Calculated properties

When ordered AlP0.25As0.75 (I-42m) is calculated with HSE06@PBE, the theoretical Eg^dir is 2.150 eV.

We ran PBEsol on ordered ZnS0.5Te0.5 (P-4m2) and found that its theoretical Eg^dir is 0.909 eV.